gas-phase silylation Cu(hfac)(vtms) + SiH4 → Cu(SiH3)(vtms) + Hhfac, Hhfac: hexafluoroacetylacetone (enol), hfac: hexafluoroacetylacetonate, vtms: vinyltrimethylsilane, SiC5H12 by ωB97X-D3(BJ) => Cu-O distance (reacting bond in the first reactant) 1.97 Å, Cu-O Mayer bond order (reacting bond in the first reactant) 0.84, Hirshfeld charge on the Cu in the first reactant 0.46 e, H-Si distance (reacting bond in the second reactant) 1.48 Å, H-Si Mayer bond order (reacting bond in the second reactant) 0.96